According to HSE12s, the (11-20) surface of FrLuSe2 [R-3m] (10.3 Å film) has an E_vac − E_VBM of 4.4 eV.

According to r2SCAN+rVV10, hexagonal RuNi2Cu intermetallic [P-6m2, hexagonal] has a near-Fermi-level density of states (DOS, window half-width ≈ 0.4 eV) of 1.118 states/eV per atom.